First-principles data

Task: estimate the r²SCAN+rVV10 result for hexagonal La2NiSb2 (space group P63/mmc).
Answer: formation energy from the elements -1.17 eV/atom

Task: estimate the r²SCAN+rVV10 result for rhombohedral BaZnSbI (space group R-3m).
Answer: computed band gap including spin-orbit coupling 0.00 eV

Q: What does DFT (r2SCAN) give for NiCu (space group Cmmm)?
A: The nickel electric field gradient (V_zz) is -5.00 ×10²¹ V/m², the η_Q(Ni) is 0.22, the Ni NQCC (absolute value) is 19.6 MHz, the highest nuclear quadrupole resonance frequency of nickel is 9.87 MHz, the copper electric field gradient (V_zz) is 0.39 ×10²¹ V/m² and the η_Q(Cu) is 0.05.

Task: estimate the DFT (r2SCAN) result for tetragonal Ba2Au7Sb (space group P-4m2).
Answer: intensity reflection coefficient at 450 nm 48 %, intensity reflection coefficient at 550 nm 52 %, intensity reflection coefficient at 633 nm 57 % and intensity reflection coefficient at 650 nm 57 %